First-principles data

Compound  Symmetry  Functional  Shear modulus [GPa]  Young's modulus [GPa]  expt.
Hf2Zr8NiSb5  #97  r²SCAN  59  153  -
Y3GeN  #63  r²SCAN  57  142  -
Mn7Sb10O18Cl8  #2  r²SCAN+U+rVV10  14  37  -
ordered Ga0.75Al0.25N  #6  LDA  115  292  -
Sr2Ag3In  #8  r²SCAN+rVV10  16  42  -
LaPt2Al3  #12  r²SCAN  46  122  -
Au  #225  r²SCAN+rVV10  21  61  shear modulus = 28.5 GPa (polycrystal, hard drawn), Young's modulus = 79 GPa (annealed)
Zr3O  #155  r²SCAN+rVV10  69  177  -
Th4Si3S  #65  r²SCAN  51  131  -
CoSb16Si15Te48  R3  r²SCAN+rVV10  14  35  -
Zn2Mo3O8  #186  r²SCAN  75  198  -
AuSi7O16  #5  r²SCAN  37  82  -
MnPt7  Fm-3m  r²SCAN+rVV10  77  211  -
YAl2N3  #36  r²SCAN  82  214  -
A15 Zr3Hg  -  r²SCAN+rVV10  66  167  -
AsTeSe2  #1  r²SCAN+rVV10  6  14  -
CdIn2Se4  #121  r²SCAN+rVV10  16  42  -
Zn3BeSe4  #215  r²SCAN+rVV10  35  89  -
MnNb2O6  Pbcn  r²SCAN+rVV10  67  175  -
Nd2Co13Ru4  #160  r²SCAN  54  145  -
B20 TcSi  -  r²SCAN  107  280  -
Al2CS  Pna21  r²SCAN  73  183  -
TaNbW  #42  PBEsol  63  174  TaNbW (bcc, Im-3m): Young's modulus = 316.7 GPa (film, nanoindentation)
MgPtIn  Pnma  r²SCAN+rVV10  25  69  -